At the PBEsol level, As substituting for P (next to 2 P and 2 W) in WP4 in C2/c (1 in 24) shows a mean density of states in a window of roughly ±0.4 eV centred on EF of 0.155 states/eV per atom.
According to LDA, a neutral missing phosphorus atom (v_P) in Cu₃PS₄ (copper thiophosphate) in P4̄3m, No. 215 (32-atom supercell) has a mean density of states in a window of roughly ±0.4 eV centred on EF of 0.529 states/eV per atom.